Calculated properties

Ge2Ni3SiTi3 [No. 174]; MACE-MPA-0 (machine-learned potential); lowest zone-centre optic mode frequency (negative when imaginary) 107.3 cm^-1
AlInSb2 [No. 8], biaxial ε∥ = +1.5%, (010) plane; GGA-PBEsol; longest Al–X distance (X = first-shell neighbor) 2.725 Å; out-of-plane strain normal to (010) -0.977 %
InAlO3 [P63/mmc]; HSE06+D3(BJ); calculated energy band gap 3.8 eV
Bi2Te4Zn, two-dimensional crystal, +3.6% equibiaxial in-plane strain; GGA-PBE; E_vac − E_CBM 4.8 eV